Computed values

With r²SCAN, we obtain for the (11-20) surface of magnesium monosulfide (MgS) (R3m, rhombohedral) (outermost layer MgS, subsurface MgS) a theoretical surface bandgap E<sub>g</sub> of 3.93 eV. With HSE06, we obtain for a Se vacancy in olivine-type Ca<sub>2</sub>SiSe<sub>4</sub> (Wyckoff position 8d at (0.17, 0.54, 0.26)) (remark: further charges may be stable) a (+/2+) thermodynamic transition level above the valence band edge of 1.17 eV, a (+/2+) thermodynamic transition level below the conduction band edge of 2.28 eV, a (0/+) thermodynamic transition level above the valence band edge of 1.36 eV and a (0/+) thermodynamic transition level below the conduction band edge of 2.10 eV. With HSE06, we obtain for the random-alloy phase of Ca<sub>0.75</sub>Sr<sub>0.25</sub>WO<sub>4</sub> (I4<sub>1</sub>/a, tetragonal) an E<sub>c</sub>(k ≈ (0.36, 0.54, 0)) − E<sub>VBM</sub> of 6.05 eV. With HSE06, we obtain for Ru migration by the interstitial mechanism in Y3Al5O12 (Ia-3d) (garnet, charge +1, unpaired electrons: 1) a migration energy barrier along the [1 1 1] direction of 0.87 eV. Calculations on the (11-1) surface of clinopyroxene CaZnGe2O6 (C2/c) (ending in Ge over O, from the bulk band edges) with HSE06 yield an ionisation energy of 8.01 eV. With r2SCAN+rVV10, we obtain for FeTaTe<sub>3</sub>(101) (P2<sub>1</sub>/m, monoclinic) (outermost layer Te, subsurface Te and Ta) a Δz of surface Te (positive away from the slab center) of -0.18 Å. With r2SCAN+rVV10 with HSE06 band edges, we obtain for a Se antisite on the Al site in Ag<sub>2</sub>Al<sub>2</sub>TeSe<sub>3</sub> (C2, monoclinic) (remark: further charges may be stable) a zero-phonon line for electron capture in charge state 0 of 1.25 eV, a Franck–Condon relaxation energy on electron trapping by the 0 charge state of 0.31 eV, an average vibrational quantum for electron capture by a centre of charge 0 of 19 meV, a S (Huang–Rhys, lower bound) for e⁻ capture at q = 0 of 16.5, a classical CC-diagram barrier to nonradiative electron trapping by a defect of charge 0 of 0.71 eV and a luminescence band maximum for radiative capture of an electron by the defect with charge 0 of 0.94 eV. With r2SCAN with HSE06 band edges, we obtain for a Hf-on-Mg substitution in MgZn<sub>7</sub>Se<sub>8</sub> (F-43m, cubic) (remark: further charges may be stable) a number of unpaired electrons (q = +2) of 0.00 and a number of unpaired electrons (q = +1) of 1. With r²SCAN, we obtain for CuMg<sub>2</sub>V<sub>2</sub>O<sub>8</sub>(10-1) (P2<sub>1</sub>/c, monoclinic) (outermost layer O, subsurface O and O) a μ<sub>loc</sub> (topmost Cu atoms) of 0.60 μ_B. Calculations on H vacancy in Rb2ZnH4 (Pnma) (site 4c at 0.46 0.25 0.59) with r2SCAN with HSE06 band edges yield a number of unpaired electrons (q = +1) of 0.00, a number of unpaired electrons (q = 0) of 1 and a number of unpaired electrons (q = -1) of 0.00. With HSE06, we obtain for a complex of a Ga-on-Al substitution and an O vacancy in alpha-aluminum(III) oxide (remark: some electrons of Ga_Al(-2) may be the host's own) a binding energy (isolated defects minus complex) for E<sub>F</sub> at the CBM of 1.35 eV. With r²SCAN, we obtain for the (100) surface of Ba5Si3 (P4/ncc) (ending in Ba over Ba and Si) a surface formation energy of 0.65 J/m2.